DFT results

HSE06 predicts that Sn3CaSr5 (Imm2) has a calculated band gap of 0.9 eV.
r²SCAN gives NaLi5O3 (Imm2) a density of 2.12 g/cm³ and a cohesive energy of 3.76 eV/atom.